We ran DFT-PBEsol on CuPt-ordered Ga₂PAs (R3m) (biaxial ε_∥ = +1.5%, (112̄0) plane) and found that its wavenumber of the lowest-lying optical phonon at the Brillouin zone centre (negative if imaginary) is 69.20 cm⁻¹.

When hexagonal NbSiC₂ (P6₃mc) is calculated with MACE-MPA-0 (machine-learned potential), the wavenumber of the lowest-lying optical phonon at the Brillouin zone centre (negative if imaginary) is 74.30 cm⁻¹.

We ran PET-OMat-S (machine-learned potential) on hexagonal TiMoN₂ (P6̄) and found that its wavenumber of the lowest-lying optical phonon at the Brillouin zone centre (negative if imaginary) is 203.8 cm⁻¹.

We ran GFN1-xTB (tight binding) on fluorite-type CoSi2 (Fm-3m) (+2% uniaxial strain along [111], other dimensions held) and found that its wavenumber of the lowest-lying optical phonon at the Brillouin zone centre (negative if imaginary) is 283.8 cm⁻¹.